{"formula": "elemental silicon", "case": "Si-Au pair (Si_{i}–Au_{Si}), charge -1, atom: Au with 5 Si at 2.29 to 2.58 Å, part of the defect", "xc": "HSE06 ΔSCF on r2SCAN geometries", "remark": "such values missed their lab check, which had only other elements; the reference defect: the ground state's spin is unsure; one k-point can split like atoms by about 0.3 eV; the frozen core may make Au's shifts too large", "ΔEB(Au 4f) relative to Au_Si (q = -1) [eV]": -0.25}
{"formula": "alpha-Al2O3", "sg": "R-3c", "case": "Au on Al's site, charge +2, atom: Au with 6 O at 1.98 to 2.00 Å, part of the defect", "xc": "r2SCAN ΔSCF", "remark": "such values missed their lab check, which had only other elements; the frozen core may make Au's shifts too large", "ΔEB(Au 4f) relative to Au_Al (q = -2) [eV]": 7.97, "Au 4f BE shift due to initial-state effects, relative to the Au-on-Al defect at q = -2 [eV]": 9.83, "final-state relaxation contribution to the Au 4f BE shift (reference: Au on the Al sublattice at charge -2) [eV]": -1.86}